Calculated properties

r2SCAN gives the (100) surface of Zr5Cu2Al (space group I4/mmm) (4.3 Å film) an E_surf of 1.55 J/m^2.

PBEsol predicts that orthorhombic TiNi3Al6 (space group Amm2, orthorhombic) has a mean density of states in a window of roughly ±0.4 eV centred on E_F of 0.497 states/eV per atom.

MACE-MPA-0 (machine-learned potential) gives a Vac_O⁰ center (site 6 of 7) in orthorhombic Sr3LaTaAl3O12 (space group Amm2, orthorhombic) (40-atom cell, from the pure elements) an E_form of 1.10 eV.

SevenNet-l3i5 (machine-learned potential) gives a Vac_Ag⁰ center (next to 2 O) in monoclinic Ag2In2SO3 (space group Pm, monoclinic) (32-atom cell, from the pure elements) an E_form of 0.28 eV.

PBEsol gives an As_P center in cubic RbK2P (space group Fm-3m, cubic) (1 in 8) a theoretical maximum gap around the Fermi energy of 0.954 eV and a theoretical gap between the highest occupied and lowest unoccupied levels of 0.954 eV.

r2SCAN gives cubic Sr6AlGaO2 (space group Fm-3m, cubic) a formation energy from the elements of -1.32 eV per atom.

LDA gives orthorhombic Pd5Cu3 (space group Cmmm, orthorhombic) a mean density of states in a window of roughly ±0.4 eV centred on E_F of 0.926 states/eV per atom.

r2SCAN predicts that the (10-10) surface of ZrCrGe (space group P-62m) (11.7 Å film) has a magnetization M of 0.83 μB per atom.

HISS gives V2GaC MAX phase a mean density of states in a window of roughly ±0.2 eV centred on E_F of 0.431 states/eV per atom.

SOGGA gives a Nb_Hf center (next to 6 Te) in trigonal Hf2ZrSeTe5 (space group P3m1, trigonal) (1 in 8) (remark: doubtful: it includes the strain energy of another functional's geometry) an energy of substitution of 1.18 eV.

PET-MAD-S 1.6 (machine-learned potential) gives a sheet of monoclinic HfTa2SnSe8 (space group P2/m, monoclinic) (1 layer) (remark: doubtful: it includes the strain energy of another functional's geometry) a formation energy from the elements of -0.91 eV per atom.

HSE12+SOC gives monoclinic Ca2Ta2O7(110) surface (space group C2/m, monoclinic) (16.3 Å film) a theoretical band-gap energy of 6.14 eV.